Computed values

## Cp-covered Rh(100), cell cross-section 1.82 nm^2
RPBE//rev-vdW-DF2 results
remark: not checked against measurements; at best metastable in rev-vdW-DF2; a forced packing, past saturation
mean formation energy per adsorbate (4.4 per nm², against CH4(g) and H2(g)): 6.71 eV

## OH overlayer on the Al/Cu-terminated θ-CuAl2(101) surface, cell cross-section 1.41 nm^2
rev-vdW-DF2 results
remark: not checked against measurements; the surface itself rearranges; at best metastable in rev-vdW-DF2; lies above a mixture of thinner and denser layers in rev-vdW-DF2; may be far too high, as forms that rebuild the surface were set aside
mean formation energy per adsorbate (10.7 per nm², against H2O(g) and H2(g)): -1.26 eV
mean formation energy per adsorbate (11.4 per nm², against H2O(g) and H2(g)): -1.24 eV